DFT results

Si3Ge (P-4m2) with Se on 2.08% of the Si sites (7.5×10²⁰ cm⁻³), ordered alloy, periodic array of neutral dopants, site beside 2 Si and 2 Ge, at the undoped r2SCAN lattice, site symmetry mm2
functional: r2SCAN
remark: not checked against measurements; another form is close in energy, and other methods may prefer it
mean Se nearest-neighbour bond length: 2.575 angstrom
shortest bond length around Se: 2.520 angstrom
longest first-neighbour distance around the selenium atom: 2.631 angstrom
off-site displacement of the selenium atom: 0.02 angstrom
avg. NN bond length of the replaced host atom (undoped): 2.379 angstrom
mean linear strain ε_lin if the fixed-cell constraint were released: 0.142 %